Computed values

crystal & space group & system & theory & shortest S-Mo interatomic distance [angstrom] & displacement of S from the ideal lattice site [angstrom] \\
\hline
molybdenum & Im$\bar{3}$m & pair of substitutional Al and S atoms on the Mo sublattice, 108-site cell, d$_{pair}$ = 4.62 Å, site-to-site distance 4.46 Å, 2 host neighbors in common & r2SCAN meta-GGA & 2.59 & 0.16 \\